## SrTiO3 with the perovskite structure, (111) film clamped to the lattice of BaSnO3, space group Cc, pseudocubic axes a ≤ b ≤ c, single domain at 0 K and fixed strain
PBEsol results
remark: the same calculation in r2SCAN+rVV10 missed its lab check; the cell is polar, so this may be a frozen ferroelectric's response; omits the quantum motion that keeps real SrTiO3 non-polar
mean static dielectric constant ε_0: 42.3
out-of-plane static κ: 32.9
static κ along the a axis: 34.0
total (electronic + ionic) dielectric constant along b: 46.3
c-axis static dielectric constant: 46.5

## SiO2 on Si(111), Si dangling bond (backed by three Si, a centre of the Pb family) near the interface, 1.1 Å into the Si from interface 1
HSE06 results
remark: one site in one model
net spin polarization N↑ − N↓ in charge state 0: 1 μ_B
shortest bond length of the Si atom, to Si, charge state 0: 2.326 Å
IAO charge of the Si atom, charge state 0: 0.00 e
largest Hirshfeld atomic magnetic moment, on Si, in charge state 0: 0.57 μ_B

## bare Mo(110), bis(tert-butylimido)bis(dimethylamido)molybdenum adsorbed on a full inhibitor layer of trimethoxy(propyl)silane (bound by Si(nPr)(OMe)3 → SiC5H13O2* + CH2O* + ½ H2; 2.0 per nm²), 1.54 nm² cell
rev-vdW-DF2//r2SCAN+rVV10 results
remark: not checked against measurements
non-dissociative adsorption energy (negative if bound): -0.77 eV

## tetragonal (P42/nmc) Hf0.5Zr0.5O2 with V on 12.5% of the cation sites and compensating vacancies on 3.12% of the cation sites, stress-free, one quasi-random Zr14Hf13V4O64 cell
r2SCAN+rVV10 results
remark: not checked against measurements; the tetragonal cell is distorted, and is tetragonal only on average
VRH bulk modulus: 176 GPa
Hill shear modulus, G_H: 50 GPa

## HfO2:Al (Pca2₁, Al on 12.5% of cation sites, 3.12% of O sites vacant for charge balance), dopants filling adjacent (010) cation planes in turn, zero stress, Hf28Al4O62 supercell, single domain, axis 1 ∥ long axis, axis 3 ∥ P (fluorite reference)
r2SCAN results
remark: not checked against measurements
e33: -1.43 C/m²
e31: -1.66 C/m²
e32: -1.29 C/m²
e15: -0.41 C/m²
e24: 0.45 C/m²

## amorphous In-Ga-Zn oxide (In:Ga:Zn = 10:1:1), O atom (bonded to 2 In and 1 Zn; 2.85 Å from the defect) at interstitial H (charge -1; as H on metal; nearest metals In at 1.9 Å, In at 1.9 Å, In at 2.4 Å, Zn at 2.7 Å and In at 3.0 Å)
r2SCAN results
remark: such values missed their lab check; a learned potential made the glass; usually not the lowest form at this charge
¹⁷O quadrupole coupling constant (C_Q): 4.08 MHz
electric field gradient asymmetry parameter: 0.53

## gas-phase dissociative ionization e⁻ + ZnH(NEt2) → ZnH⁺ + NEt2 + 2 e⁻
PBE0-D3(BJ)//ωB97X-D3(BJ) results
remark: not checked against measurements
thermodynamic energy threshold E_thr at 0 K: 10.82 eV

## SiI/TiSi2(021) adsorption system (C49 phase, Si outermost layer, axes ordered a < c < b)
r2SCAN+rVV10//rev-vdW-DF2 results
remark: the same calculation in rev-vdW-DF2 missed its lab check
formation energy E_f with respect to gaseous SiH4, HI and H2: -1.65 eV

## interstitial hydrogen in amorphous gallium zinc oxide (Ga:Zn = 1:1), mean of the samples
DD-PBE0 results
remark: a learned potential made the glass; the activation energy is too high, to judge by measurements
migration energy for long-range transport measured from the global-minimum site, charge state +1: 1.35 eV

## hydroxylated anatase TiO2(001) with 4.7 terminal OH/nm² after adsorption of 1.6 HCl/nm², reaction HCl(g) → HCl(surface, split or whole), periodic surface cell, 1.28 nm² in area
HSE06//r2SCAN+rVV10 results
remark: not checked against measurements
avg. reaction energy, zero to current coverage: -0.73 eV
avg. reaction energy, initial coverage 0.8 nm⁻², final coverage as stated: -0.82 eV

## the reaction cyclo[C(CH2CH3)(SiCl2)CHCHCHCH]* → cyclo[C(CH2CH3)(SiCl)CHCHCHCH]* + Cl* on Ni-terminated δ-Ni2Si(100) (axes b < a < c)
harmonic transition-state theory on rev-vdW-DF2 results
remark: this method missed its lab check on barriers
log10 of the forward rate constant in s⁻¹ at 200 °C: 9.8
log10 of the forward rate constant in s⁻¹ at 300 °C: 10.3
log10 of the forward rate constant in s⁻¹ at 400 °C: 10.7
common logarithm of the rate constant of the back reaction in s⁻¹ per site, at 300 °C and unit coverages: 9.8

## hydroxylated m-ZrO2(-111) at a bridging OH coverage of 4.5 nm⁻², C atom (in C6H4N3; bonded to H and 2 C; one of 4 alike) of reacted benzotriazole (split into C6H4N3 (on Zr) and H (on O)), surface concentration Γ = 0.75 nm⁻²
PBEsol ΔSCF on r2SCAN+rVV10 geometries results
remark: its lab check passed, but had no case like this; other products may be lower
C 1s binding energy (referenced to the vacuum level of the adsorbate-free surface, calibrated to one measured line): 289.67 eV

## wurtzite Ga0.75Sc0.25N with B on 12.5% of the cation sites, stress-free, one quasi-random Ga30Sc12B6N48 cell
PBEsol results
remark: not checked against measurements
ε_⊥^S (static, E ⊥ c): 13.26
c-axis static dielectric constant, strain-clamped: 15.20

## TS2 for cleavage of the Zr–O bond of the ZrO2 model cluster Zr(OH)3-OZr(OH)3 by HBr in water, 3 further explicit waters, etchant at 1 mol/L, its parts already together, a path on which the metal first binds the new group; at this point: Zr-O breaks
ωB97M-V/SMD//B3LYP-D4 results
Wiberg bond order (WBO) of the zirconium–oxygen bond to the leaving group: 0.05
intrinsic atomic orbital (IAO) charge on the Zr center: 1.67 e
leaving O atom charge (IAO): -0.82 e

## free pair of neutral fluorine and strontium atoms, lowest-lying state found, measured from the free-atom dissociation limit
scalar-relativistic ωB97M-V results
remark: not checked against measurements
pair potential V(r) at r = 0.15 Å: 11266.9 eV
pair potential V(r) at r = 0.2 Å: 6608.8 eV
pair potential V(r) at r = 0.25 Å: 4194.0 eV
pair potential V(r) at r = 0.3 Å: 2757.0 eV
pair potential V(r) at r = 0.35 Å: 1877.3 eV
pair potential V(r) at r = 0.4 Å: 1323.0 eV

## thermal ALD of Ru on Ru(0001) from Ru(C2H5)Cp(CO)2, then chd, doses: 10 Pa for 2 s then 100 Pa for 10 s, with 5 s purges, chd: 1,3-cyclohexadiene
a mean-field microkinetic model on RPBE//rev-vdW-DF2 (worse than guessing on published processes) results
remark: this model missed its lab check; the model has no sink for the precursor's carbon, so any that stays limits growth; no growth of Ru, with solid C favoured; that may be false, as this functional puts deposition too far uphill; not yet steady
net growth per cycle (GPC) of Ru at 100 °C: 0.0095 atoms/nm²

## a 2-atom Co cluster on bare monoclinic HfO2(-111)
r2SCAN+rVV10 results
remark: this method missed its lab check; reactions weren't searched for, so a lower one may exist
energy of the surface-bond-breaking configuration relative to the lowest-energy intact configuration: 0.07 eV

## Σ67 (337)[1-10] symmetric tilt grain boundary in diamond-cubic C
r2SCAN results
remark: not checked against measurements
ideal work of cleavage of the bulk crystal on the GB planes: 11.58 J/m²

## SiO2 (silicon dioxide) in P3121, #152, mode I cleavage on (10-11), α-quartz, corrugated cleavage surfaces interlocking by 0.76 Å, both O-terminated
r2SCAN results
remark: not checked against measurements; the slab may have begun to change phase, so it may depend on the thickness; the indices depend on the axes' setting, which may be turned 180° about c from the usual one
relaxed cleavage energy (sum over both faces, 1×1 cell): 2.29 J/m²

## isolated Mn adatom on Cu(111), non-reacted adsorption configuration
r2SCAN+rVV10 results
remark: this method missed its lab check
adsorption energy relative to the isolated gas-phase atom (positive = exothermic): 2.71 eV

## wurtzite AlN with Ge on 12.5% of the cation sites and compensating vacancies on 4.17% of the cation sites, stress-free, one quasi-random Al40Ge6N48 cell, lowest unconstrained path found for polarization reversal in 48 formula units
r2SCAN+rVV10 results
saddle-point volume per cation site: 21.29 Å³
c/a (TS): 1.619
calculated bandgap energy (at the transition state): 2.77 eV

## a-In-Zn-O (cation ratio In:Zn = 1:1), O atom (bonded to 4 In at 2.16 to 2.22 Å), no defects, quench #1
HSE06 on r2SCAN geometries results
remark: such values missed their lab check; a learned potential made the glass
¹⁷O quadrupole coupling constant (C_Q): -0.92 MHz

## one Ru adatom on free-standing monolayer 1H-MoS2 with a 21.8° pentagon/heptagon tilt grain boundary (S-S bonded)
RPBE on r2SCAN+rVV10 geometries results
remark: the same calculation in r2SCAN+rVV10 missed its lab check
binding energy at the most stable site, relative to the free atom (positive = bound): 5.72 eV
E_TS − E_free atom for penetration through the sheet: -4.44 eV
most favourable site energy, adatom on the perfect sheet taken as zero: -3.46 eV
ΔE_TS for passing through the sheet (ref. adatom on pristine sheet): -2.18 eV

## free pair of neutral zirconium and barium atoms, lowest-lying state found, measured from the free-atom dissociation limit
scalar-relativistic LDA results
remark: not checked against measurements
pair potential V(r) at r = 0.8 Å: 629.0 eV
pair potential V(r) at r = 0.9 Å: 403.7 eV
pair potential V(r) at r = 1 Å: 267.9 eV
pair potential V(r) at r = 1.1 Å: 180.2 eV
pair potential V(r) at r = 1.2 Å: 121.5 eV
pair potential V(r) at r = 1.3 Å: 82.72 eV